Calculated properties

Formula & Space group & Functional & Remark & Lowest optical phonon at the zone centre (negative if imaginary) [cm⁻¹] \\
\hline
MgGa$_2$SSe$_3$ & P1 & PET-OMat-S+D3(BJ) (machine-learned potential) & - & 80.63 \\
RbCoS$_2$ & R-3m & PET-OMat-S (machine-learned potential) & - & 75.41 \\
Lu$_3$S$_4$ & I-43d & MACE-MPA-0 (machine-learned potential) & - & 43.34 \\
Ac2HfN2S2 & I4/mmm & SevenNet-l3i5+D3(BJ) (machine-learned potential) & - & 74.24 \\
Ni$_3$Mo$_2$Al & P4/mmm & PBEsol & - & 110.2 \\
PbReF$_6$ & R-3m & PBEsol & - & -53.85 \\
InSc2Ni & P4/mmm & MACE-MPA-0 (machine-learned potential) & - & 94.87 \\
ScTiHfN & P-3m1 & HSE06 & - & 33.13 \\
Pb$_3$HgTe$_4$ & R-3m & GFN1-xTB (tight binding) & - & 57.07 \\
CrFe$_4$Rh & F-43m & PBEsol & doubtful & 117.7 \\
Hf$_2$TaGe$_2$ & P4/mbm & PET-OMat-S (machine-learned potential) & - & 75.66 \\
Fe7Ni & I4/mmm & SevenNet-0 (machine-learned potential) & - & 114.5 \\
Pt$_2$Co$_3$Si$_4$ & P3m1 & PET-OMat-S (machine-learned potential) & - & 57.79 \\
RhMgIn3 & Pm-3m & PET-OMat-S (machine-learned potential) & - & 32.31 \\
Zr$_2$FeIr$_2$CoGa$_2$ & P-4m2 & MACE-MPA-0 (machine-learned potential) & - & 83.37 \\
CaLaNi$_2$Pb$_2$ & P-3m1 & MACE-MPA-0 (machine-learned potential) & - & 37.46 \\